Simulation summary

Calculations on rock-salt SnSe (space group Fm-3m) (-1.5% uniaxial strain along [111]) with PET-OMat-S (machine-learned potential) yield a strain energy Es of 0.622 meV atom⁻¹ and an axial stress under uniaxial loading (tensile positive) of -0.471 GPa. With GGA-PBEsol, we obtain for CsAgPo (space group P4/nmm, no. 129) (+3% (001) biaxial strain) a strain energy Es of 5.903 meV atom⁻¹ and an average in-plane stress (σxx + σyy)/2 (tensile > 0) of 0.869 GPa. Calculations on K2TaNbO6 (space group Imm2) (+1% biaxial strain in the (010) plane) with r²SCAN yield a strain energy Es of 1.914 meV atom⁻¹ and an average in-plane stress (σxx + σyy)/2 (tensile > 0) of 2.265 GPa. Calculations on NbGaF6 (space group P312, no. 149) (+1.6% (0001) biaxial strain) with SevenNet-0 (machine-learned potential) (remark: doubtful: it relaxed to a cell whose proportions differ from the given one's by over 8%) yield a strain energy Es of 0.037 meV atom⁻¹ and an average in-plane stress (σxx + σyy)/2 (tensile > 0) of 0.018 GPa. Calculations on Pb5Se4Te (space group R-3m, no. 166) (+1% (0001) biaxial strain) with GGA-PBEsol yield a strain energy Es of 1.276 meV atom⁻¹ and an average in-plane stress (σxx + σyy)/2 (tensile > 0) of 0.692 GPa. Calculations on AlBiO3 (space group C2/m, no. 12) (+1% (001) biaxial strain) with SevenNet-0 (machine-learned potential) yield a strain energy Es of 1.133 meV atom⁻¹ and an average in-plane stress (σxx + σyy)/2 (tensile > 0) of 1.467 GPa. With r2SCAN+D3(BJ), we obtain for In2Ga2S3Se (space group Cm, no. 8) (+1% (100) biaxial strain) a strain energy Es of 1.659 meV atom⁻¹ and an average in-plane stress (σxx + σyy)/2 (tensile > 0) of 1.058 GPa. Calculations on hexagonal diamond elemental silicon (space group P63/mmc, no. 194) (-0.5% uniaxial strain parallel to [0001]) with WC yield a strain energy Es of 0.307 meV atom⁻¹ and an axial stress under uniaxial loading (tensile positive) of -0.985 GPa. With r²SCAN, we obtain for ScAg3As2O8 (space group C2/m, no. 12) (+2% uniaxial strain parallel to [010]) a strain energy Es of 1.992 meV atom⁻¹ and an axial stress under uniaxial loading (tensile positive) of 2.400 GPa. Calculations on rock-salt magnesium selenide (-2.25% uniaxial strain parallel to [111]) with GGA-PBEsol yield a strain energy Es of 3.464 meV atom⁻¹ and an axial stress under uniaxial loading (tensile positive) of -2.388 GPa. With rVV10, we obtain for ZrTiTe4 (space group P2/m, no. 10) (-3% uniaxial strain parallel to [001]) a strain energy Es of 5.853 meV atom⁻¹ and an axial stress under uniaxial loading (tensile positive) of -2.082 GPa. With rVV10, we obtain for SnS2 (stannic sulfide) (space group R-3m, no. 166) (-1.6% (0001) biaxial strain) a strain energy Es of 5.260 meV atom⁻¹ and an average in-plane stress (σxx + σyy)/2 (tensile > 0) of -2.287 GPa. Calculations on Cd2Zn3Se3Te2 (space group R3m, no. 160) (ε_biax = +1% in the (11-20) plane, all other strains zero) with r²SCAN yield a strain energy Es of 2.060 meV atom⁻¹ and an average in-plane stress (σxx + σyy)/2 (tensile > 0) of 1.176 GPa. With r2SCAN+SOC, we obtain for AgCuGa2Te3S (space group Cm, no. 8) (ε_biax = +3% in the (001) plane, all other strains zero) a strain energy Es of 16.26 meV atom⁻¹ and an average in-plane stress (σxx + σyy)/2 (tensile > 0) of 3.066 GPa. Calculations on MgLa2Y (space group P4mm, no. 99) (ε_biax = +1.6% in the (001) plane, all other strains zero) with MACE-MPA-0 (machine-learned potential) yield a strain energy Es of 3.493 meV atom⁻¹ and an average in-plane stress (σxx + σyy)/2 (tensile > 0) of 1.044 GPa. Calculations on AcF2I (space group P-3m1, no. 164) (-0.8% uniaxial strain parallel to [1-100]) with r2SCAN+D3(BJ) yield a strain energy Es of 0.428 meV atom⁻¹ and an axial stress under uniaxial loading (tensile positive) of -0.714 GPa. Calculations on NaScPb2O6 (space group R3, no. 146) (+1% (10-10) biaxial strain) with GGA-PBEsol yield a strain energy Es of 1.417 meV atom⁻¹ and an average in-plane stress (σxx + σyy)/2 (tensile > 0) of 1.695 GPa. With EAM (force field), we obtain for CuAl (space group Pm-3m, no. 221) (+2.4% (001) biaxial strain) a strain energy Es of 21.65 meV atom⁻¹ and an average in-plane stress (σxx + σyy)/2 (tensile > 0) of 11.78 GPa. Calculations on tetragonal germanium(IV) oxide (+1% uniaxial strain parallel to [110]) with r²SCAN yield a strain energy Es of 1.278 meV atom⁻¹ and an axial stress under uniaxial loading (tensile positive) of 4.361 GPa. Calculations on wolframite-type scandium orthotantalate (-2% uniaxial strain parallel to [010]) with GGA-PBEsol yield a strain energy Es of 2.417 meV atom⁻¹ and an axial stress under uniaxial loading (tensile positive) of -3.349 GPa. With SevenNet-0 (machine-learned potential), we obtain for La2PdCuGe2 (space group P-6m2, no. 187) (uniaxial [1-100] strain of +2.4%, laterally clamped) a strain energy Es of 4.780 meV atom⁻¹ and an axial stress under uniaxial loading (tensile positive) of 2.766 GPa. With PET-OMAD-S (machine-learned potential), we obtain for Co2N (space group Pnnm) (+1.8% shear strain between [001] and [100]) a strain energy Es of 0.842 meV atom⁻¹ and a shear stress of 1.717 GPa. Calculations on K2CaCl4 (space group C2/m, no. 12) (+2% (010) biaxial strain) with GGA-PBEsol yield a strain energy Es of 2.555 meV atom⁻¹ and an average in-plane stress (σxx + σyy)/2 (tensile > 0) of 0.702 GPa. With r²SCAN, we obtain for RbCl2F (space group P4/mmm, no. 123) (+0.5% uniaxial strain parallel to [100]) a strain energy Es of 0.053 meV atom⁻¹ and an axial stress under uniaxial loading (tensile positive) of 0.125 GPa.